Simulation summary

crystal & space group & theory & result \\
\hline
MgTiIrIn & F-43m & r2SCAN & Pugh ratio (K/G) 3.26; longitudinal sound velocity v_L 4.66 km/s; transverse wave speed c_T 2.18 km/s; v_m 2.45 km/s; Debye characteristic temperature 286 K; minimum lattice thermal conductivity κ_min 0.77 W/m·K \\
AgRhF6 & Fm-3m & r2SCAN & Ag 4d orbital occupancy per atom 9.7; occupied Ag 4d band centre relative to the VBM -0.98 eV; Rh 4d orbital occupancy per atom 6.4; occupied Rh 4d band centre relative to the VBM -4.53 eV; F 2p orbital occupancy per atom 5.5; occupied F 2p band centre relative to the VBM -3.82 eV \\
RbNaAuAs & P21/m & HSE06 & calculated direct band gap 1.40 eV; calculated energy gap including spin-orbit interaction 0.86 eV; calculated smallest same-k valence-to-conduction gap with SOC 1.25 eV \\
CaMg4In15 & No. 123 & r2SCAN & formation energy -0.14 eV atom⁻¹ \\